First-principles data

- Si(111), with one H on each top Si atom, etch step (*Si)SiH3 + H2O(g) → *SiH + SiH3(OH)(g) (H2O breaking the last Si-Si back bond), 1.15 nm² cell: ωB97M-V//r2SCAN+rVV10 with a CCSD(T) cluster correction (remark: r2SCAN+rVV10 missed its lab check on barriers) activation energy from the adsorbed state 1.62 eV, ΔETS (relative to the separated reactants) 1.49 eV, activation energy of the reverse reaction, measured from the adsorbed products 2.19 eV, overall barrier including desorption (largest rise from any state to a later one) 1.62 eV
- α-cristobalite SiO2(101) with 4.9 single Si-OH groups per nm², reaction O-H* + TaCl5 → O-TaCl4* + HCl (first ligand exchange), cell cross-section 1.63 nm² parallel to the surface: rev-vdW-DF2//r2SCAN+rVV10 (remark: r2SCAN+rVV10 missed its lab check on barriers) activation energy from the adsorbed state 0.45 eV, energy of the transition state above the separated reactants -0.48 eV, backward barrier from an intermediate 0.48 eV, overall energy barrier including desorption (largest rise from any state to a later one) 0.50 eV
- β-Si3N4(0001) surface with 6.0 NH2/nm² and 6.0 NH/nm², reaction N-H* + HfCp(NMe2)3 → N-Hf(NMe2)3* + CpH (first ligand exchange), cell cross-section 1.50 nm² parallel to the surface: HSE06-D3(BJ)//r2SCAN+rVV10 (remark: r2SCAN+rVV10 missed its lab check on barriers; a higher saddle may lie on the way) activation energy from the adsorbed state 2.06 eV, energy of the transition state above the separated reactants 1.21 eV, reverse reaction barrier relative to the adsorbed product state 1.47 eV, overall energy barrier including desorption (largest rise from any state to a later one) 2.06 eV
- Si0.5Ge0.5(100)(2×1) with two Cl per dimer (one on each atom), etch step (*GeCl)(*Si)2SiCl + HCl(g) → (*Si)2SiCl2 + *GeHCl (HCl breaking the Si-Ge dimer bond), Si site with initial bond lengths Si–Cl 2.05 Å, Si–Si 2.34 and 2.36 Å, Si–Ge 2.47 Å, cleavage of the 2.47 Å bond, 1.22 nm² surface cell: RPBE//r2SCAN+rVV10 (remark: r2SCAN+rVV10 missed its lab check on barriers; one random arrangement of the alloy) activation energy from the adsorbed state 2.21 eV, ΔETS vs. isolated reactants 2.25 eV, Ea,rev 1.43 eV, overall activation energy (maximum energy increase from any state to any subsequent state) 2.25 eV